Calculated properties

Formula  Symmetry  Method  Mean electron mass [electron masses]
Pb7Se6Te  C2/m  HISS  0.15